gaseous AlCl2(OSiH3), name: dichloro(siloxo)aluminium / binary-encounter-Bethe (BEB) theory on G0W0 levels//ωB97X-D3(BJ) (remark: this method missed its lab check) / peak total electron-impact ionization cross section 14.6 Å²
gaseous Sn(hmds)2, name: bis(bis(trimethylsilyl)amido)tin / binary-encounter-Bethe (BEB) theory on G0W0 levels//ωB97X-D3(BJ) (remark: this method missed its lab check) / peak total electron-impact ionization cross section 62.1 Å²
gaseous InMe(SiMe3), name: methyl(trimethylsilyl)indium / binary-encounter-Bethe (BEB) theory on G0W0 levels//ωB97X-D3(BJ) (remark: this method missed its lab check) / peak total electron-impact ionization cross section 22.1 Å²
gaseous RuH2, name: ruthenium dihydride / binary-encounter-Bethe (BEB) theory on G0W0 levels//ωB97X-D3(BJ) (remark: not checked against measurements) / peak total electron-impact ionization cross section 8.46 Å² / electron energy at the peak of the ionization cross section 66 eV